Task: estimate the r2SCAN result for the point defect Siᵢ in OsSi (Pm3̄m, no. 221) (remark: not checked against measurements; uses lower magnetic states in which it wasn't relaxed).
Answer: activation volume for migration 0.0 Å^3, ν_0 (Vineyard) 2.0 THz and absolute value of the saddle-point imaginary phonon frequency 2.0 THz

Task: estimate the r2SCAN ΔSCF on r2SCAN+rVV10 geometries result for an O atom (in HO2; bonded to O, and to Zn of the surface; accepting an H bond from O) of reacted H2O2 (split into HO2 (on Zn) and H (on O)) on bare amorphous InGaZnO₄ substrate (coverage 0.86 per nm²) (remark: not checked against measurements; one small patch, and a learned potential made the glass; other products may be lower; less sure, as electrons probably drifted into a level that the hole pulls down).
Answer: O 1s XPS chemical shift vs. O bonded to both H and O in the free H₂O₂ molecule -2.78 eV and final-state (screening) part of the O 1s shift (relative to O bonded to H and O in gaseous H2O2) -2.95 eV

Q: What does r2SCAN+rVV10 give for the band of the umbrella of CH3 bonded to N (mixed with the antisymmetric deformation of CH3 bonded to N; 7 modes per cell) at the reacting site after the step Hf(NMe2)4 → Hf(NMe2)3* + NMe2* on bare Ru(0001) (1.0 nm² cell) (remark: such values missed their lab check in r2SCAN+rVV10; the product may have lower forms)?
A: The lower end of the band's harmonic frequency range is 1401 cm-1 and the ν̃_harm of the band's highest-wavenumber component is 1446 cm-1.

Q: What does HSE06 on r2SCAN+rVV10 geometries give for wurtzite AlN, 180° domain wall, (213̄0) wall plane (an IDB* with a kink every 2½ cells, whose step moves those kinks, at +2% biaxial strain across the polar axis) (remark: not checked against measurements; small changes of the gap are unreliable)?
A: The theoretical band gap (of a single domain, on the supercell's k-mesh) is 5.20 eV, the theoretical band gap (with the walls, on the supercell's k-mesh) is 5.09 eV, the valence band edge relative to the single-domain value is 0.08 eV and the CBM relative to the single-domain CBM is -0.03 eV.